[r2SCAN on r2SCAN+rVV10 geometries] amorphous Al2O3 surface with OH at an areal density of 7.2 nm⁻², intact adsorbed Hf(OMe)4, adsorbate coverage of 0.90 per nm² (remark: one small patch, and a learned potential made the glass; the surface is metastable, as it has a lower form; partly dissociated, with a bond stretched by over 18%; a bond of the surface opens): vacuum level (VL) shift due to the adsorbate, referenced to the adsorbate-free surface = -0.39 eV
[r2SCAN on r2SCAN+rVV10 geometries] hydroxylated monoclinic HfO2 (-111) facet with 2.3 terminal OH and 2.3 μ-OH groups per nm², intact adsorbed NF3, adsorbate coverage of 0.76 per nm² (remark: at best metastable, as a reacted form is lower): vacuum level (VL) shift due to the adsorbate, referenced to the adsorbate-free surface = -0.10 eV
[r2SCAN on r2SCAN+rVV10 geometries] Si(100)-(2×1) with two H atoms per dimer, one at each end, reacted RuO4 (split into O2Ru (on Si) and 2 × O (on Si)), adsorbate coverage of 0.85 per nm² (remark: other products may be lower): vacuum level (VL) shift due to the adsorbate, referenced to the adsorbate-free surface = 0.19 eV
[r2SCAN on r2SCAN+rVV10 geometries] amorphous SiO2 surface with OH at an areal density of 4.1 nm⁻², adsorbed product of the step O-H* + O-AlEt2* → (O)2AlEt* + C2H6 (earlier: AlEt3 monomer binds at O-H and loses Et as C2H6), adsorbate coverage of 0.69 per nm² (remark: one small patch, and a learned potential made the glass; the surface is metastable, as it has a lower form; the product may have lower forms): vacuum level (VL) shift due to the adsorbate, referenced to the adsorbate-free surface = -0.34 eV